Simulation summary

[DFT-HSE06] orthorhombic ZrP2O7 (zirconium(IV) pyrophosphate) (space group Pnnm, No. 58): enthalpy of formation = -2.79 eV/atom